DFT results

Formula & Symmetry & Functional & Remark & Result \\
\hline
cubic Ta$_3$CrRu$_4$ & Im$\bar{3}$m, #229 & AM05 & - & density of states N(E) averaged over approximately E$_F$ ± 0.2 eV 0.733 states/eV per atom; spin polarization ratio near the Fermi energy 43.03 %; largest single-site spin moment (m$_{max}$) 2.877 μB \\
tetragonal LaTaSi & P4/nmm, #129 & GGA-PBEsol & doubtful & density of states N(E) averaged over approximately E$_F$ ± 0.2 eV 0.649 states/eV per atom \\